ωB97X-D3(BJ) predicts that the NbCl₅ + H₂O₂ → Nb(OOH)Cl₄ + HCl protolysis transition state in the gas phase (on the singlet surface) has a Nb-Cl distance (breaking bond) of 2.71 Å, a Nb-Cl Mayer bond order (breaking bond) of 0.54, a H-O distance (breaking bond) of 1.36 Å, a H-O Mayer bond order (breaking bond) of 0.26, a Nb-O distance (forming bond) of 2.05 Å and a Nb-O Mayer bond order (forming bond) of 0.77. LDA predicts that polar orthorhombic (Pca21) ZrO2 with Gd on 12.5% of the cation sites, Ti on 6.25% of the cation sites and compensating vacancies on 3.12% of the O sites (stress-free, one quasi-random Zr26Gd4Ti2O62 cell, single domain, axis 1 the long one and 3 along the polarization as counted from fluorite) (remark: not checked against measurements; the polar phase is strongly distorted) has an elastic constant C11 of 350 GPa, an elastic constant C22 of 386 GPa, an elastic constant C33 of 373 GPa, an elastic constant C23 of 135 GPa, an elastic constant C13 of 118 GPa and an elastic constant C12 of 149 GPa.